| formula | symmetry | method | transverse wave speed c_T in a polycrystalline solid [km s⁻¹] | Debye temperature from elastic wave velocities [K] |
|---|---|---|---|---|
| Ag2 Hg1 S3 Se1 Si1 | #8 | DFT (PBEsol) | 1.713 | 203.9 |